We ran DD-RSH-CAM on interstitial Pd in MgZn7Se8 (F-43m) (an ordered alloy) (remark: a lower state may be missing; this method missed its lab check on levels) and found that its E_ZPL (electron capture, initial charge +1) is 1.85 eV, its reorganisation energy λ for electron capture by a centre of charge +1 is 0.46 eV, its E_em (radiative e⁻ capture, initial charge +1) is 1.38 eV and its photoluminescence linewidth at 300 K for recombination of a conduction-band electron with the defect in charge state +1 is 0.37 eV. When Ce substituting for Mo (CeMo) in molybdenite (MoS2) (P63/mmc, No. 194) is calculated with DD-RSH-CAM (remark: not checked against measurements), the ZPL energy for hole capture by the -2 charge state is 0.69 eV, the relaxation energy E_rel (hole capture, initial charge -2) is 0.03 eV, the E_em (radiative h⁺ capture, initial charge -2) is 0.67 eV and the emission bandwidth at 300 K for hole capture by a center of charge -2 is 0.08 eV. We ran DD-RSH-CAM on Bi substituting for In (BiIn) in indium aluminum arsenide (InAl3As4) (P-43m, No. 215) (ordered alloy) and found that its E_ZPL (electron capture, initial charge +1) is 1.13 eV, its reorganisation energy λ for electron capture by a centre of charge +1 is 0.12 eV, its average phonon energy for electron capture in charge state +1 is 34 meV, its lower limit of the Huang-Rhys parameter for electron capture at q = +1 is 3.6, its classical barrier for nonradiative electron capture in the +1 charge state is 2.07 eV and its E_em (radiative e⁻ capture, initial charge +1) is 1.01 eV. When the K interstitial (K_i) in ceria (CeO2) (Fm-3m, No. 225) is calculated with r2SCAN with HSE06 band edges + a polaron self-interaction correction (remark: a lower state may be missing), the ZPL energy for hole capture by the 0 charge state is 3.20 eV, the relaxation energy E_rel (hole capture, initial charge 0) is 0.45 eV, the mean phonon energy of the q → q + 1 hole-capture transition with q = 0 is 62 meV, the Huang–Rhys factor S (lower bound, hole capture, q = 0) is 7.2, the classical nonradiative hole-trapping barrier (defect charge 0 before capture) is 4.24 eV and the emission bandwidth at 300 K for hole capture by a center of charge 0 is 0.43 eV. We ran DFT-HSE06 on interstitial Mn in zinc-blende GaSb (F-43m) (remark: an unsure finite-size correction; a lower state may be missing; this method missed its lab check on levels) and found that its ZPL energy for hole capture by the +1 charge state is 0.60 eV, its relaxation energy E_rel (hole capture, initial charge +1) is 0.18 eV, its mean phonon energy of the q → q + 1 hole-capture transition with q = +1 is 21 meV, its Huang–Rhys factor S (lower bound, hole capture, q = +1) is 8.5, its classical nonradiative hole-trapping barrier (defect charge +1 before capture) is 0.24 eV and its E_em (radiative h⁺ capture, initial charge +1) is 0.42 eV. We ran r2SCAN with HSE06 band edges on interstitial Co in Ga3AlP4 (P-43m) (an ordered alloy) (remark: a lower state may be missing) and found that its ZPL energy for hole capture by the 0 charge state is 1.52 eV, its relaxation energy E_rel (hole capture, initial charge 0) is 0.33 eV and its emission bandwidth at 300 K for hole capture by a center of charge 0 is 0.32 eV. We ran DFT-HSE06 on Mn substituting for Bi (MnBi) in Aurivillius-phase Ta2Bi2SrO9 (Cmc21, No. 36) (remark: this method missed its lab check on levels) and found that its ZPL energy for hole capture by the -1 charge state is 2.45 eV, its relaxation energy E_rel (hole capture, initial charge -1) is 2.18 eV, its mean phonon energy of the q → q + 1 hole-capture transition with q = -1 is 39 meV and its classical nonradiative hole-trapping barrier (defect charge -1 before capture) is 0.01 eV. When Mo on Zr's site in monoclinic ZrO2 (P21/c) is calculated with DD-RSH-CAM, the E_ZPL (electron capture, initial charge +1) is 3.23 eV, the reorganisation energy λ for electron capture by a centre of charge +1 is 1.16 eV, the average phonon energy for electron capture in charge state +1 is 82 meV, the lower limit of the Huang-Rhys parameter for electron capture at q = +1 is 14.2, the classical barrier for nonradiative electron capture in the +1 charge state is 0.92 eV and the E_em (radiative e⁻ capture, initial charge +1) is 2.07 eV. When interstitial Ar in cubic BAs (F-43m) is calculated with r2SCAN with HSE06 band edges (remark: the carriers may be the host's own; a lower state may be missing; not converged with the cell's size), the E_ZPL (electron capture, initial charge +1) is 1.11 eV. When Ir substituting for Y (IrY) in trigonal YOF is calculated with r2SCAN with HSE06 band edges, the E_ZPL (electron capture, initial charge 0) is 3.52 eV, the reorganisation energy λ for electron capture by a centre of charge 0 is 1.19 eV, the average phonon energy for electron capture in charge state 0 is 73 meV, the lower limit of the Huang-Rhys parameter for electron capture at q = 0 is 16.3, the classical barrier for nonradiative electron capture in the 0 charge state is 1.14 eV and the photoluminescence linewidth at 300 K for recombination of a conduction-band electron with the defect in charge state 0 is 0.74 eV. We ran DFT-HSE06 on Rh substituting for Cd (RhCd) in hawleyite (CdS) and found that its E_ZPL (electron capture, initial charge +1) is 1.65 eV, its reorganisation energy λ for electron capture by a centre of charge +1 is 0.47 eV, its average phonon energy for electron capture in charge state +1 is 34 meV, its lower limit of the Huang-Rhys parameter for electron capture at q = +1 is 13.6, its classical barrier for nonradiative electron capture in the +1 charge state is 0.73 eV and its E_em (radiative e⁻ capture, initial charge +1) is 1.18 eV. We ran DFT-HSE06 on Bi substituting for Mg (BiMg) in Al2MgO4 spinel (Fd-3m, No. 227) and found that its E_ZPL (electron capture, initial charge +2) is 5.55 eV, its reorganisation energy λ for electron capture by a centre of charge +2 is 1.06 eV, its average phonon energy for electron capture in charge state +2 is 92 meV, its lower limit of the Huang-Rhys parameter for electron capture at q = +2 is 11.5, its classical barrier for nonradiative electron capture in the +2 charge state is 4.76 eV and its E_em (radiative e⁻ capture, initial charge +2) is 4.49 eV. We ran r2SCAN with HSE06 band edges on Nb substituting for Si (NbSi) in Si2CN4 (Aea2, No. 41) (remark: this method missed its lab check on levels) and found that its E_ZPL (electron capture, initial charge +1) is 3.00 eV, its reorganisation energy λ for electron capture by a centre of charge +1 is 0.75 eV, its average phonon energy for electron capture in charge state +1 is 112 meV, its classical barrier for nonradiative electron capture in the +1 charge state is 1.69 eV and its photoluminescence linewidth at 300 K for recombination of a conduction-band electron with the defect in charge state +1 is 0.69 eV. We ran DFT-HSE06 on the Co interstitial (Co_i) in Zn4SeS3 (P-43m, No. 215) (ordered alloy) (remark: a lower state may be missing; this method missed its lab check on levels) and found that its E_ZPL (electron capture, initial charge +2) is 2.37 eV, its reorganisation energy λ for electron capture by a centre of charge +2 is 0.72 eV, its E_em (radiative e⁻ capture, initial charge +2) is 1.65 eV and its photoluminescence linewidth at 300 K for recombination of a conduction-band electron with the defect in charge state +2 is 0.47 eV. When the Co interstitial (Co_i) in hafnium zirconium oxide (HfZrO4) (P-1, No. 2) (ordered alloy) is calculated with DFT-HSE06 (remark: a lower state may be missing; this method missed its lab check on levels), the ZPL energy for hole capture by the +1 charge state is 3.08 eV, the relaxation energy E_rel (hole capture, initial charge +1) is 1.36 eV, the mean phonon energy of the q → q + 1 hole-capture transition with q = +1 is 63 meV, the Huang–Rhys factor S (lower bound, hole capture, q = +1) is 21.6, the classical nonradiative hole-trapping barrier (defect charge +1 before capture) is 0.54 eV and the E_em (radiative h⁺ capture, initial charge +1) is 1.72 eV.